AgHTe [P21/m, no. 11]
functional: r2SCAN meta-GGA
lowest zone-center optical phonon frequency (negative if imaginary): 43.96 cm^-1

CTa [Cmcm, no. 63]
functional: HSE06 hybrid DFT
lowest zone-center optical phonon frequency (negative if imaginary): 149.4 cm^-1

ordered Al0.25Ga0.75P0.5Sb0.5 [C2, no. 5], biaxially strained by -1% in the (100) plane
functional: GGA-PBEsol
lowest zone-center optical phonon frequency (negative if imaginary): 67.17 cm^-1

LiCu2Si [Fm-3m]
functional: PET-OMat-S (machine-learned potential)
lowest zone-center optical phonon frequency (negative if imaginary): 130.6 cm^-1

alpha-AlAsO4
functional: r2SCAN meta-GGA
lowest zone-center optical phonon frequency (negative if imaginary): 48.99 cm^-1
average electronic part of the relative permittivity: 2.565
n∞ (orientational average): 1.602
birefringence (ne − no): 0.014
experiment: refractive index = 1.596 (trigonal, at 589.6 nm)

AuAlSe2O8 [C2/m]
functional: r2SCAN meta-GGA
lowest zone-center optical phonon frequency (negative if imaginary): -76.35 cm^-1
average electronic part of the relative permittivity: 3.011
n∞ (orientational average): 1.735

Heusler Ru2SnTi [Fm-3m, no. 225]
functional: r2SCAN meta-GGA
lowest zone-center optical phonon frequency (negative if imaginary): 213.0 cm^-1

O5Ta2 [Cmmm, no. 65], at a pressure of 6 GPa
functional: GGA-PBEsol
remark: doubtful: two programs disagree under PBEsol
lowest zone-center optical phonon frequency (negative if imaginary): -31.15 cm^-1

ordered ZrGe0.5Sn0.5O4 [I-4, no. 82]
functional: rigid-ion Morse (force field)
lowest zone-center optical phonon frequency (negative if imaginary): -59.35 cm^-1

Ti2Ru2C3 [C2/m]
functional: MACE-MPA-0 (machine-learned potential)
lowest zone-center optical phonon frequency (negative if imaginary): 137.6 cm^-1

C2CsCu [P42/mmc, no. 131]
functional: r2SCAN+D3(BJ)
lowest zone-center optical phonon frequency (negative if imaginary): 28.77 cm^-1
average electronic part of the relative permittivity: 3.581
n∞ (orientational average): 1.892

Ni2Si2V [P4/mbm, no. 127]
functional: PET-OMat-S (machine-learned potential)
lowest zone-center optical phonon frequency (negative if imaginary): 119.6 cm^-1